Computed values

crystal & symmetry & case & theory & average nearest-neighbor distance [Å] & average first-shell bond length around the Ca site [Å] \\
\hline
tetragonal ordered CaZr0.5Ti0.5O3 & #99 & keeping the Sr2ZrTiO6 lattice & DFT (PBEsol) & 2.045 & 2.747 \\